First-principles data

| crystal | case | method | remark | isotropic ⁷³Ge hyperfine coupling a [MHz] | axial ⁷³Ge hyperfine coupling b (A∥ = a + 2b) [MHz] |
|---|---|---|---|---|---|
| Ge | substitutional Cd (Cd_Ge), at the measured lattice, charge -1, spin 1/2, about Cs symmetry, nucleus: Ge with 4 Ge at 2.43 to 2.46 Å, 6.28 Å from the atom with the most spin | r²SCAN on HSE06 geometries | probably depends on the cell's size; sensitive to the k-mesh; the isotropic part lacks core polarization | -2.20 | -0.98 |
| zinc blende GeSi | Ta atom occupying a Si lattice site (Ta_Si), an ordered alloy, charge -1, spin 1, about Td symmetry, nucleus: Ge with 3 Si at 2.39 Å and 1 Ta at 2.52 Å, 2.52 Å from the atom with the most spin, mean of 4 alike | PBEsol on HSE06 geometries | the isotropic part lacks core polarization | 10.3 | 0.28 |